crystal  space group  case  functional  remark  result
γ-MoC  P-6m2  -  DFT-PBE  -  volume 10.4 Å³ per atom
TiWRu₂  P4/mmm, tetragonal  -  DFT-PBE  -  energy of formation -0.27 eV per atom
MoTe₂  -  2D form, +3% biaxial strain in its plane  DFT-PBEsol  doubtful  density of states within about 0.2 eV of the Fermi level 0.263 states/eV per atom
C  -  sheet, +4% uniaxial strain in its plane, at right angles to a shortest lattice vector  DFT-PBEsol  -  energy relative to the unstrained cell 42.09 meV/atom; uniaxial stress, positive in tension 12.59 N/m
ordered HfS₁.₂₅Se₀.₇₅  Cm, monoclinic  -  DFT-PBE  -  volume 24.2 Å³ per atom
Sr2ZrTiO6  Pmm2  -  DFT-PBEsol  doubtful  mean electron mass 0.84 electron masses
In₂Al₅  C2/m, monoclinic  -  PET-OMAD-S (machine-learned potential)  -  volume 19.3 Å³ per atom
Zr₄AgCu  C2/m, monoclinic  -  DFT-r2SCAN  -  lattice constant a 11.96 Å; lattice constant b 3.249 Å; lattice constant c 6.527 Å; density 7.297 g/cm³; mean distance to the nearest neighbour 2.911 Å; β of the conventional cell 105.7 °
NbMo₃Se₈  P6̄m2, hexagonal  -  GFN1-xTB (tight binding)  -  theoretical band gap 0.00 eV
ScIn₃O₆  P3̄m1, trigonal  -1.6% uniaxial strain along [11-20]  SevenNet-0+D3(BJ) (machine-learned potential)  -  volume 13.4 Å³ per atom
B2 PdMn  Pm3̄m, cubic  -1.5% biaxial strain in the (110) plane  DFT-PBE  -  net moment 0.00 μB per atom
MoRuCuAl6  I4mm  -  DFT-r2SCAN  -  volume 16.9 Å³ per atom